First-principles data

* β-gallium oxide (C2/m, No. 12), Sr_Ga, charge 0, spin 1/2, on the Ga site with 6 O at a mean 2.00 Å, about C1 symmetry, nucleus: Ga with 6 O at 1.93 to 2.09 Å, 2.09 Å from the atom with the most spin: HSE06 (remark: a lower, rearranged state exists; the sign means little, as η is near 1) quadrupole coupling eQVzz/h of ⁶⁹Ga -15.1 MHz, field-gradient asymmetry η 0.97
* wurtzite gallium nitride, N_i–Mn_Ga complex, charge -1, spin 2, about Cs symmetry, nucleus: Ga with 5 N at 1.93 to 2.03 Å, 3.16 Å from the atom with the most spin: PBEsol on HSE06 geometries quadrupole coupling eQVzz/h of ⁶⁹Ga 27.0 MHz, net spin on the atom (in its Voronoi cell) 0.012 electrons
* monoclinic zirconia, N_O–Ga_Zr complex, charge +3, spin 1/2, on the O site with 3 Zr at a mean 2.09 Å, about C1 symmetry, nucleus: Ga with 4 O at 1.86 to 1.97 Å and 1 N at 1.94 Å, part of the defect, 1.94 Å from the atom with the most spin: HSE06 quadrupole coupling eQVzz/h of ⁶⁹Ga 30.5 MHz, field-gradient asymmetry η 0.86, net spin on the atom (in its Voronoi cell) 0.016 electrons, net s spin on the atom (in its PAW sphere) 0.005 electrons, net p spin on the atom (in its PAW sphere) 0.012 electrons, net d spin on the atom (in its PAW sphere) 0.007 electrons